First-principles data

At the r²SCAN level, KLiTaNbO6 (C2) (remark: doubtful: it includes the strain energy of another functional's geometry) shows a formation energy referenced to the C2 phases of KLiTa2O6 and KLiNb2O6 of -1.401 meV/atom.